DFT results

1. V11Co intermetallic [Immm, no. 71], (001) surface plane, t_film = 6.1 Å: HSE D(E) averaged from about 0.2 eV below to about 0.2 eV above EF 1.007 states/eV per atom
2. Ti2TaZn6 intermetallic [P6/mmm, no. 191], (10-10) surface plane, t_film = 18.9 Å: HSEsol D(E) averaged from about 0.2 eV below to about 0.2 eV above EF 0.527 states/eV per atom
3. Zr4Co intermetallic [Ibam, no. 72], (010) surface plane, t_film = 6.3 Å: HSE D(E) averaged from about 0.2 eV below to about 0.2 eV above EF 1.073 states/eV per atom
4. Mg4LaIr2 intermetallic [P42/mnm, no. 136], (100) surface plane, t_film = 8.4 Å: vdW-DF-C09 D(E) averaged from about 0.2 eV below to about 0.2 eV above EF 0.334 states/eV per atom
5. Nb2Rh intermetallic [I4/mcm, no. 140], (100) surface plane, t_film = 12.4 Å: DFT-LDA D(E) averaged from about 0.2 eV below to about 0.2 eV above EF 1.106 states/eV per atom
6. La2ZnIn intermetallic [P4/mmm, no. 123], (110) surface plane, t_film = 8.0 Å: HSE12 D(E) averaged from about 0.2 eV below to about 0.2 eV above EF 0.723 states/eV per atom
7. SrNi2In2, (001) film, about 10 Å thick (on the ordered crystal's own axes), with Al for the outermost In: GGA-PBEsol D(E) averaged from about 0.2 eV below to about 0.2 eV above EF 0.747 states/eV per atom
8. ScRuIn intermetallic [P-62m, no. 189], (10-10) surface plane, t_film = 17.5 Å: HSE D(E) averaged from about 0.2 eV below to about 0.2 eV above EF 0.505 states/eV per atom
9. Ag6Al intermetallic [R-3, no. 148], (11-20) surface plane, t_film = 3.8 Å: GGA-PBEsol (remark: doubtful) D(E) averaged from about 0.2 eV below to about 0.2 eV above EF 0.312 states/eV per atom
10. Tm2Ni2Al intermetallic [Immm, no. 71]: GGA-PBEsol D(E) averaged from about 0.2 eV below to about 0.2 eV above EF 3.961 states/eV per atom, spin polarization near the Fermi level -82.98 %, largest atomic spin magnetic moment 1.355 μB
11. ordered Hf0.5Zr0.5N (010) surface [C2/m, no. 12], t_film = 6.3 Å: r²SCAN D(E) averaged from about 0.2 eV below to about 0.2 eV above EF 0.512 states/eV per atom
12. RuN2 [Pnnm], (001) surface, 4.0 Å film: optPBE-vdW D(E) averaged from about 0.2 eV below to about 0.2 eV above EF 0.588 states/eV per atom
13. CaPdAs2 (calcium palladium arsenide) [Cmcm, no. 63], (001) surface plane, t_film = 9.3 Å: optB88-vdW D(E) averaged from about 0.2 eV below to about 0.2 eV above EF 0.549 states/eV per atom
14. MnGaSn intermetallic, (001)-oriented film, ~12 Å thick: HISS D(E) averaged from about 0.2 eV below to about 0.2 eV above EF 0.308 states/eV per atom, spin polarization near the Fermi level -31.07 %, largest atomic spin magnetic moment 3.922 μB
15. MgRuIn2 intermetallic [Cmcm, no. 63], (110) surface plane, t_film = 9.7 Å: GGA-PBEsol D(E) averaged from about 0.2 eV below to about 0.2 eV above EF 0.698 states/eV per atom
16. NbCo [Pnma], (010) surface, 4.0 Å film: GGA-PBEsol D(E) averaged from about 0.2 eV below to about 0.2 eV above EF 1.011 states/eV per atom